When Na2HgO2 (sodium mercury oxide) (space group I4/mmm, #139) is calculated with r2SCAN (remark: without LO-TO splitting), the top optical phonon is 617 cm-1. When Pb2BiO2 (lead bismuth oxide) (space group P21/c, #14) is calculated with rev-vdW-DF2, the energy of formation is -0.92 eV/atom.